{"compound": "ordered Ge₁.₅Si₁.₅C", "space_group": "No. 156", "system": "aluminum dopant on a germanium site (next to 1 Ge and 3 Si), 1 in 12", "method": "r2SCAN", "energy of substitution [eV]": 0.5}
{"compound": "In₆TeSe₃S₂", "system": "phosphorus dopant on a sulfur site in a sheet, 1 in 6", "method": "MACE-MPA-0+D3(BJ) (machine-learned potential)", "energy of substitution [eV]": 1.7}
{"compound": "magnesium aluminum oxide", "space_group": "No. 160", "system": "fluorine dopant on an oxygen site (site 2 of 4), 1 in 16", "method": "LDA", "remark": "doubtful: it includes the strain energy of another functional's geometry", "energy of substitution [eV]": 3.0}
{"compound": "delafossite copper indium oxide", "space_group": "No. 166", "system": "lead dopant on an indium site, 1 in 7", "method": "r2SCAN+rVV10", "energy of substitution [eV]": 2.5}
{"compound": "3R-tungsten disulphide", "system": "indium dopant on a tungsten site, 1 in 16", "method": "PBE+D3(BJ)", "energy of substitution [eV]": 5.2}
{"compound": "hcp Hf", "space_group": "P63/mmc", "system": "Zr substituting for Hf, 1 in 36", "method": "PET-OMAD-S (machine-learned potential)", "energy of substitution [eV]": 0.0}
{"compound": "MoWS₃Te", "space_group": "No. 156", "system": "bismuth dopant on a tungsten site (next to 3 S and 3 Te), 1 in 6", "method": "PBE+D3(BJ)", "energy of substitution [eV]": 4.6}
{"compound": "ordered WSe₀.₅Te₁.₅", "space_group": "No. 156", "system": "antimony dopant on a tellurium site (site 3 of 3), 1 in 12", "method": "PBE", "remark": "doubtful: it includes the strain energy of another functional's geometry", "energy of substitution [eV]": 1.2}
{"compound": "L12 Tl₃La", "system": "mercury dopant on a thallium site, 1 in 24", "method": "MACE-MPA-0 (machine-learned potential)", "energy of substitution [eV]": 0.0}
{"compound": "InHF₂", "space_group": "No. 123", "system": "titanium dopant on an indium site, 1 in 8", "method": "PBE", "remark": "doubtful", "energy of substitution [eV]": -3.0}
{"compound": "ordered In₀.₂₅Al₀.₇₅As", "space_group": "No. 215", "system": "magnesium dopant on an aluminum site, 1 in 12", "method": "r2SCAN", "remark": "doubtful: it includes the strain energy of another functional's geometry", "energy of substitution [eV]": 0.7}
{"compound": "NbWSe2Te2", "space_group": "P-6m2", "system": "Br substituting for Se, 1 in 8", "method": "r2SCAN", "remark": "doubtful: it includes the strain energy of another functional's geometry", "energy of substitution [eV]": 1.1}
{"compound": "Ga₂NP", "space_group": "No. 156", "system": "selenium dopant on a phosphorus site, 1 in 9", "method": "PBEsol", "energy of substitution [eV]": -0.1}
{"compound": "zirconium trichloride", "space_group": "No. 193", "system": "tungsten dopant on a zirconium site, 1 in 6", "method": "LDA", "remark": "doubtful: it includes the strain energy of another functional's geometry", "energy of substitution [eV]": 4.7}
{"compound": "PbSiC₂", "space_group": "No. 156", "system": "aluminum dopant on a silicon site (site 3 of 3), 1 in 12", "method": "r2SCAN+D3(BJ)", "remark": "doubtful: it includes the strain energy of another functional's geometry", "energy of substitution [eV]": -0.2}
{"compound": "Sb₂As₂Se₃Te₃", "space_group": "No. 8", "system": "iodine dopant on a selenium site (site 1 of 3), 1 in 9", "method": "PBE+D3", "remark": "doubtful: it includes the strain energy of another functional's geometry", "energy of substitution [eV]": 0.3}
{"compound": "HfSn3O8", "space_group": "P2/m", "system": "In substituting for Sn (site 2 of 2), 1 in 6", "method": "MACE-MPA-0 (machine-learned potential)", "energy of substitution [eV]": 1.7}
{"compound": "AuAg", "space_group": "No. 166", "system": "cadmium dopant on a silver site, 1 in 16", "method": "PET-OMat-S (machine-learned potential)", "energy of substitution [eV]": -0.2}
{"compound": "Al2NP", "space_group": "R3m", "system": "Ge substituting for P, 1 in 7", "method": "PBE", "energy of substitution [eV]": 2.3}
{"compound": "CaGeSi", "space_group": "No. 8", "system": "gallium dopant on a silicon site, 1 in 12", "method": "PBE", "energy of substitution [eV]": -0.1}
{"compound": "3R-copper(I) aluminate", "system": "germanium dopant on an aluminum site, 1 in 7", "method": "PBEsol", "remark": "doubtful", "energy of substitution [eV]": 5.5}
{"compound": "AlIn₅P₄As₂", "space_group": "No. 8", "system": "tin dopant on an indium site (site 5 of 5), 1 in 15", "method": "PBE+D3(BJ)", "remark": "doubtful: it includes the strain energy of another functional's geometry", "energy of substitution [eV]": 0.9}
{"compound": "MoTiCN", "space_group": "No. 156", "system": "fluorine dopant on a carbon site (site 2 of 2), 1 in 8", "method": "r2SCAN", "energy of substitution [eV]": -2.7}
{"compound": "ordered In₁.₅Ga₀.₅O₃", "space_group": "No. 146", "system": "tin dopant on an indium site (site 3 of 3), 1 in 12", "method": "PBEsol", "energy of substitution [eV]": 0.5}
{"compound": "ordered Sc₀.₇₅In₀.₂₅N", "space_group": "No. 69", "system": "sulfur dopant on a nitrogen site (site 2 of 3), 1 in 16", "method": "PBE", "energy of substitution [eV]": 1.2}
{"compound": "TaZrHfSe₆", "system": "bismuth dopant on a selenium site (next to 2 Ta and 1 Zr) in a sheet, 1 in 18", "method": "r2SCAN", "remark": "doubtful: it includes the strain energy of another functional's geometry", "energy of substitution [eV]": 2.3}
{"compound": "SnZr₂SrBa₂O₉", "space_group": "No. 65", "system": "chlorine dopant on an oxygen site (site 2 of 4), 1 in 18", "method": "r2SCAN+rVV10", "remark": "doubtful: it includes the strain energy of another functional's geometry", "energy of substitution [eV]": 4.9}
{"compound": "Al₂GaInN₄", "space_group": "No. 111", "system": "lead dopant on a gallium site, 1 in 4", "method": "SevenNet-0 (machine-learned potential)", "energy of substitution [eV]": 3.1}
{"compound": "ordered NbS₀.₇₅Se₁.₂₅", "space_group": "No. 156", "system": "arsenic dopant on a selenium site (site 5 of 5), 1 in 15", "method": "LDA", "remark": "doubtful: it includes the strain energy of another functional's geometry", "energy of substitution [eV]": 1.4}
{"compound": "Al₅Mg₂", "space_group": "No. 139", "system": "silver dopant on a magnesium site, 1 in 10", "method": "PBEsol", "energy of substitution [eV]": -0.2}
{"compound": "Bi₃SbSe₃Te₃", "space_group": "No. 1", "system": "tin dopant on a bismuth site (site 1 of 3), 1 in 9", "method": "r2SCAN+D3(BJ)", "energy of substitution [eV]": 0.3}
{"compound": "TaNbW2C4", "space_group": "P3m1", "system": "Bi substituting for Nb, 1 in 4", "method": "PBEsol", "energy of substitution [eV]": 7.7}